Computed values

r²SCAN+rVV10 run on tetragonal Ca2FeRuB2 in P-4m2 finished: site moments (Fe) = 1.98 μB, site moments (Ru) = 0.14 μB, site moments (B) = -0.08 μB
DFT (r2SCAN) run on Zr2TiNi2Pd2As4 in Pm finished: volume = 17 Å³ per atom
DFT (r2SCAN) run on orthorhombic Ag3AsS4 in Pmn21 finished: band centre from the valence band top (filled shells, S 3p) = -3.18 eV
hybrid DFT (HSE06) run on Rb6HCl5 in C2/m finished: calculated least direct gap = 4.85 eV, calculated band gap with spin-orbit coupling = 4.75 eV
r²SCAN+rVV10 run on triclinic C6H12N2O7Te in P-1 finished: electron density of states mass = 2.9 m_e, effective density of conduction states at 300 K = 1.2e+20 per cm³, distance to the next conduction band = 0.69 eV, hole mass = 4.5 m_e, hole density of states mass = 4.6 m_e, effective density of valence states at 300 K = 2.5e+20 per cm³
DFT (r2SCAN) run on monoclinic RbLu(NH2)4 in C2/c finished: mean Bader basin volume (Rb) = 27.9 Å³, mean Bader basin volume (Lu) = 12.8 Å³, mean Bader basin volume (N) = 18.6 Å³, mean Bader basin volume (H) = 5.3 Å³
DFT (r2SCAN) run on hexagonal Ti6PdSb2 in P-62m finished: states at the Fermi level per eV per atom of its element (Ti 3d) = 1.04, states at the Fermi level per eV per atom of its element (Pd 4d) = 0.15, states at the Fermi level per eV per atom of its element (Sb 5s) = 0.004, states at the Fermi level per eV per atom of its element (Sb 5p) = 0.043
DFT (r2SCAN) run on Co4InSb12 in Im-3 (remark: metallic, and in good metals electrons carry most of the heat) finished: bulk over shear modulus = 1.56, longitudinal sound speed = 4.61 km/s, transverse sound speed = 2.71 km/s, mean sound speed = 3.00 km/s, Debye temperature = 317 K, minimum lattice thermal conductivity = 0.70 W/(m K)
DFT (r2SCAN) run on tetragonal LaCoNiP2 in I-4m2 finished: energy of formation = -1.0 eV per atom
DFT (r2SCAN) run on HfNb4Mo5 in P4/mmm finished: shear modulus = 61.3 GPa, Young's modulus = 167 GPa, Poisson ratio = 0.37, density = 10.1 g/cm³, hydrostatic bulk modulus = 209 GPa, universal anisotropy index = 0.95
r²SCAN+rVV10 shifted to the HSE06 gap run on C4H18CaCl2O8 in C2/c finished: onset of direct absorption at 1 per μm = 7.25 eV, calculated onset above band gap = 0.33 eV, onset of direct absorption at 10 per μm = 7.78 eV, direct absorption at 589 nm = 0.00 per μm, efficiency of an ideal solar cell 0.5 μm thick by direct absorption = 0.0 %
DFT (r2SCAN) run on orthorhombic Y3GaSi3 in Imm2 finished: energy of formation = -0.8 eV per atom
r²SCAN+rVV10 run on rhombohedral Ba3SeF3 in R-3 finished: electron mass (in the ab plane) = 1.4 m_e, electron mass (along c) = 0.92 m_e
DFT (r2SCAN) run on Y8IrZn2 in C2/m finished: energy of formation = -0.3 eV per atom
r²SCAN+U+rVV10 run on monoclinic C4H10CoKN2O7 in P2/c finished: energy of formation = -0.9 eV per atom
DFT (r2SCAN) run on Ni4Sb in Imma finished: mean Bader basin volume (Ni) = 11.2 Å³, mean Bader basin volume (Sb) = 16.7 Å³
DFT (r2SCAN) run on tetragonal Mg2AgGe2 in P4/mbm finished: interband ε2 (0.5 eV) = 11, interband ε2 (0.75 eV) = 9.3, interband ε2 (1 eV) = 17, interband ε2 (1.25 eV) = 23, interband ε2 (1.5 eV) = 20, interband ε2 (2 eV) = 26
r²SCAN+U run on tetragonal Rb4Mn3F10 in I4/mmm finished: Neel temperature = 56 K, mean field temperature = 97 K, Curie Weiss temperature = -103 K, magnon bandwidth = 11 meV, fastest magnon speed = 4.0 km/s
DFT (r2SCAN) run on hexagonal KCr3Se3 in P63/m finished: nearest neighbours (Cr–Se) = 2.55 Å, nearest neighbours (K–Se) = 3.52 Å
DFT (r2SCAN) run on Na2Cd(SO4)2·4H2O in P21/c finished: electron mass (at 11° from c) = 0.56 m_e, electron mass (along b) = 0.58 m_e, electron mass (at 11° from the normal to the bc plane) = 0.61 m_e
DFT (r2SCAN) run on monoclinic LaY2Pd4Ga2 in C2/m finished: electrons per atom (filled shells, La 5d) = 2.0, band centre from the Fermi level (filled shells, La 5d) = -2.55 eV, electrons per atom (filled shells, La 4f) = 0.2, band centre from the Fermi level (filled shells, La 4f) = -2.18 eV, electrons per atom (filled shells, Y 4d) = 1.9, band centre from the Fermi level (filled shells, Y 4d) = -2.39 eV
r²SCAN+U+rVV10 run on trigonal KDyVCl6 in P-31c finished: mean Bader charge (K) = 0.87 e, mean Bader charge (Dy) = 2.13 e, mean Bader charge (V) = 1.45 e, mean Bader charge (Cl) = -0.74 e
DFT (r2SCAN) run on orthorhombic NbCu in Cmcm finished: mean Bader charge (Nb) = 0.52 e, mean Bader charge (Cu) = -0.52 e
DFT (r2SCAN) run on orthorhombic BaCa3Rh in Imm2 finished: states at the Fermi level = 0.58 per eV per atom